Calculated properties

Formula & System & Functional & Remark & Result \\
\hline
YF3(010) & reaction Y(HCOO)* + F* + HCOOH(g) → Y(HCOO)2* + HF(g) at a top Y atom (originally bonded to 8 F), 1.66 nm² cell & RPBE//r2SCAN+rVV10 & not checked against measurements & ΔE of ligand uptake 0.37 eV \\
gas-phase dissociation CoH(chd) → CoH + chd & chd: 1,3-cyclohexadiene & CCSD(T)//ωB97X-D3(BJ) & not checked against measurements; spin-contaminated & BDE(0 K) 1.99 eV \\
hexagonal germanium oxide & pair made of O-site F and a vacant Ge site (F_O–Vac_Ge), charge -3, atom: Ge with 1 F at 1.72 Å and 3 O at 1.74 to 1.75 Å, 1.7 Å from the defect & r2SCAN ΔSCF & such values missed their lab check & ΔE_B(Ge 2p) due to final-state effects (vs. the pristine host) 0.17 eV \\
hydroxylated α-Al2O3(0001) surface with 15.3 bridging OH groups per nm² & band of the bend of OH bonded to two Al (the 3rd highest in wavenumber of 3 such; one mode per cell) at the reacting site after the step O-SiMe3* + Al2Me6 → O-Al2Me5* + SiMe4 (earlier: SiMe3(NMe2) binds at O-H and loses NMe2 as HNMe2), supercell cross-section 1.4 nm² & DFT (PBEsol) & such values missed their lab check in r2SCAN+rVV10; the product may have lower forms; less sure, as it couples to atoms that were held & ω_harm 780 cm-1 \\
HfO2 (polar orthorhombic, No. 29) doped with Ca and Mo on 3.12% and 3.12% of the cation sites respectively & zero stress, single Hf30CaMoO64 SQS, single domain, axis 1 ∥ long axis, axis 3 ∥ P (fluorite reference) & DFT (PBEsol) & not checked against measurements & 33 component of the piezoelectric strain tensor d -1.9 pm/V; 31 component of the piezoelectric strain tensor d -4.4 pm/V; 32 component of the piezoelectric strain tensor d -1.9 pm/V; 15 component of the piezoelectric strain tensor d -3.1 pm/V; 24 component of the piezoelectric strain tensor d 8.3 pm/V; piezoelectric strain coefficient d33,f of a laterally clamped film, along c -3.76 pm/V \\
ordered In0.5Ga0.5As & primary Ga recoil, CuAu-ordered zinc blende, PKA bonded to 4 As, 144-atom supercell, 0 K, recoil ≈3° off [111], 5° from the nearest bond direction, impact parameter 0.2 Å to the As atom 2.5 Å ahead, single trajectory at E_PKA = 13.1 eV & r2SCAN molecular dynamics & - & residual As vacancy count 0.00; residual Ga vacancy count 0.00; residual In vacancy count 0.00; number of displaced atoms remaining (interstitial, off-site or antisite) 2; number of replacement atoms (excluding antisites) 1; final PKA displacement 0.2 Å \\
the gas-phase silylation MoOF4 + SiH2Cl2 → MoO(SiHCl2)F3 + HF & - & ωB97M-V//ωB97X-D3(BJ) (ωB97X-V for some structures) & - & Eckart tunnelling factor κ at 100 °C for the highest TS 3.5; Eckart tunnelling factor κ at 200 °C for the highest TS 2; Eckart tunnelling factor κ at 300 °C for the highest TS 1.6; Eckart tunnelling factor κ at 400 °C for the highest TS 1.4 \\
hafnon (hafnium orthosilicate) & pair made of O-site F and Hf-site Ti (F_O–Ti_Hf), charge -1, spin 1, about Cs symmetry, nucleus: Hf with 8 O at 2.10 to 2.31 Å, 3.55 Å from the atom with the most spin & PBEsol on HSE06 geometries & - & spin density integrated over the atom's Voronoi cell 0.009 electrons \\
amorphous 5:1:6 indium-gallium-zinc oxide & O atom (neighbours Ga at 2.00 Å (which has 5 O), Zn at 2.01 Å (4 O), In at 2.06 Å (4 O), Zn at 2.06 Å (4 O); 1.72 Å from the defect) at an O vacancy (charge +2; the missing O was bonded to 2 In and 2 Zn; nearest metals Zn at 2.2 Å, In at 2.2 Å, Zn at 2.6 Å, In at 2.6 Å and Ga at 3.3 Å), broadening of 1 eV, energy axis shifted so the ZnO peak matches experiment & LAK with a full core hole on r2SCAN geometries & such values missed their lab check; a learned potential made the glass & O K-edge onset energy (σ = 0.25 Mb) 531.55 eV; spectral centroid E_c of the oxygen K-edge absorption in the range 528 to 548 eV 538.30 eV; E_peak of the O K-edge absorption (single peak) 535.5 eV \\
shorted PbTiO3 FeCAP (P4mm phase, (001) orientation) with RuO2-terminated SrRuO3(001) on both sides & PbO-terminated, 17 cation planes, SrRuO3 cubic perovskite electrodes strained to the film, abrupt single domain, full La substitution in the top terminal plane, P toward the bottom interface, planes numbered from the top & r2SCAN+rVV10 & not checked against measurements & PDOS of cation plane 7 at the Fermi level 3.6e-07 per eV per cation; PDOS of cation plane 8 at the Fermi level 5e-07 per eV per cation; PDOS of cation plane 9 at the Fermi level 7.3e-07 per eV per cation; PDOS of cation plane 10 at the Fermi level 6.5e-06 per eV per cation; PDOS of cation plane 11 at the Fermi level 6.5e-06 per eV per cation; PDOS of cation plane 12 at the Fermi level 0.00024 per eV per cation \\
a single S adatom on Pt(100) & - & r2SCAN+rVV10 & this method missed its lab check on barriers & hopping barrier along the easiest diffusion direction 0.933 eV \\
monoclinic hafnium dioxide & pair made of Hf-site La and a Cu interstitial (La_Hf–Cu_i), most stable geometry for each charge state & HSE06 hybrid DFT & the supercell may bias an open shell's anisotropy; not checked against measurements & defect level E(+2/+1) − E_v, hydrostatic strain with ΔV/V₀ = -1.5% 0.890 eV; defect level E(+2/+1) − E_v, hydrostatic strain with ΔV/V₀ = +1.5% 0.965 eV; Fermi level above E_V at which the stable charge state changes between +2 and +1, with -2% biaxial strain in the (001) plane 0.944 eV; Fermi level above E_V at which the stable charge state changes between +2 and +1, with +2% biaxial strain in the (001) plane 0.962 eV; defect level E(+2/+1) − E_v, uniaxially stressed along [100] to -1% strain 0.922 eV; defect level E(+2/+1) − E_v, uniaxially stressed along [100] to +1% strain 0.920 eV \\
Ge(110) with one F bonded to every outermost Ge atom & etch step (*Ge)(*GeF)GeF2 + H(g) → (*Ge)GeHF2 + *GeF• (H• breaking the Ge-Ge chain bond; once the site has reacted with 1 F2), 1.36 nm^2 surface supercell & RPBE//r2SCAN+rVV10 & not checked against measurements & energy change from the separated reactants to the product -1.20 eV; ΔE (separated reactants → product, best site) -1.31 eV \\
the gas-phase dissociative electron attachment e⁻ + BMe2(SiMe3) → BMe2 + SiMe3⁻ & - & PBE0-D3(BJ)//ωB97X-D3(BJ) & not checked against measurements & thermochemical threshold at 0 K 2.76 eV \\
gaseous CaBr2 & name: calcium dibromide & binary-encounter-Bethe (BEB) theory on G0W0 levels//ωB97X-D3(BJ) & not checked against measurements & total electron impact ionisation cross-section at 12 eV 1.37 Å²; total electron impact ionisation cross-section at 15 eV 4.11 Å²; total electron impact ionisation cross-section at 20 eV 7.42 Å²; total electron impact ionisation cross-section at 30 eV 11.0 Å²; total electron impact ionisation cross-section at 50 eV 12.8 Å²; total electron impact ionisation cross-section at 70 eV 12.5 Å² \\
cubic diamond (carbon) & pair made of a N substitutional and a S substitutional (N_C–S_C), charge 0, spin 1/2, about Cs symmetry, nucleus: C with 3 C at 1.50 to 1.54 Å and 1 S at 1.68 Å, 1.68 Å from the atom with the most spin, mean of 2 alike & r2SCAN on HSE06 geometries & this charge is never the stable one; in a test radical the isotropic part was over 25% off the all-electron value & ¹³C isotropic hyperfine parameter a_iso 56.4 MHz; ¹³C anisotropic hyperfine parameter b (A∥ = a + 2b) 2.90 MHz \\
clean hexagonal La2O3(0001) slab & ordered monolayer of the sulfonic acid C12H26O3S (R-SO3H → RSO3* + H*, R = dodecyl, H* on a surface anion), 2.99 molecules per square nanometre, with 2 in the computational cell & rev-vdW-DF2 & this kind of calculation missed its lab check; such changes were mostly too negative; includes a rearrangement of the surface & work function shift ΔΦ on coating (vacuum-level step, excluding band bending) -0.68 eV \\
B substituting for Ti in amorphous Ti47N33O20 & averaged over sites & PBEsol on r2SCAN geometries & not checked against measurements; a learned potential made the glass & E_sub (vs. bulk B and bulk Ti) 3.08 eV \\
Hf0.5Zr0.5O2 (polar orthorhombic, No. 29) doped with La and Ta on 6.25% and 6.25% of the cation sites respectively & on a (001) polar-phase template at 0% epitaxial strain, in its own energetically favored orientation, one Hf14Zr14La2Ta2O64 quasirandom configuration & r2SCAN+rVV10 & - & volume per cation site 34.13 Å3; mean in-plane stress (tensile positive) 0.1 GPa \\
Si3H8* → SiH3SiHSiH3* + H* on Si-terminated RhSi(011) (MnP type, b < a < c) with 8.8 Cl nm⁻² preadsorbed & cell cross-section 1.58 nm^2 & rev-vdW-DF2 & the barrier may be far too high, as the path may not begin at the reactant's lowest pose; the layer rearranges into a higher form than its reference, and a lower one may exist; the barrier may be too low, as DFT didn't follow the whole path & stretched Si-H bond length in the TS geometry (bond breaking) 1.93 Å; magnitude of the imaginary vibrational wavenumber at the saddle point, slab kept rigid 310 cm-1; q_Bader(ads) at the TS 0.30 e; zero-point energy correction to the forward activation energy -0.05 eV \\
gas-phase dissociative ionization e⁻ + Mg(NH2)(NEt2) → Mg(NH2) + NEt2⁺ (rearranged) + 2 e⁻ & - & CCSD(T)//ωB97X-D3(BJ) & not checked against measurements & thermochemical threshold at 0 K 8.26 eV \\
CH3CH2I(a) → CH3CHI(a) + H(a) on the Mo(110) surface with a preadsorbed oxygen density of 10.7 atoms/nm² & cell cross-section 1.12 nm^2 & harmonic transition-state theory on optB88-vdW//rev-vdW-DF2 & the same calculation in rev-vdW-DF2 missed its lab check on clean surfaces' barriers; the layer rearranges into a higher form than its reference, and a lower one may exist; an adsorbed state may be short-lived; the layer rearranges into a lower form than its reference; the layer has a lower arrangement that the search missed; further bonds break past the saddle & 300 °C reverse rate constant per site at unit coverages, log10(k/s⁻¹) 6.2 \\
WCl5⁻ formation through loss of neutral NiPr2 in DEA to gaseous WCl5(NiPr2) & - & PBE0-D3(BJ)//ωB97X-D3(BJ) & not checked against measurements & thermochemical threshold at 0 K -1.47 eV \\
m-zirconium oxide & pair made of O-site F and Zr-site Ga (F_O–Ga_Zr), charge +1, spin 1/2, on the O site with 3 Zr at a mean 2.09 Å, about C1 symmetry, nucleus: F with 2 Zr at 2.10 to 2.12 Å and 1 Ga at 2.40 Å, part of the defect, 2.78 Å from the atom with the most spin & PBEsol on HSE06 geometries & a lower, rearranged state exists; in a test radical the isotropic part was over 25% off the all-electron value & Fermi contact hyperfine constant for ¹⁹F -5.93 MHz; anisotropic hf coupling A_aniso of ¹⁹F (A∥ = A_iso + 2A_aniso) 3.98 MHz \\